Computed values

Q: What does DFT-PBEsol give for HfMnCu3Zn [R3m] (remark: not the ground state; doubtful: the cell and its end members may not have kept one structure)?
A: The E_mix (ref. HfCu4Zn and HfMn4Zn, both F-43m) is 138.2 meV/atom.

Q: What does PBEsol+SOC give for HfMn3CuZn [R3m] (remark: doubtful: it includes the strain energy of another functional's geometry)?
A: The E_mix (ref. HfCu4Zn and HfMn4Zn, both F-43m) is 74.41 meV/atom.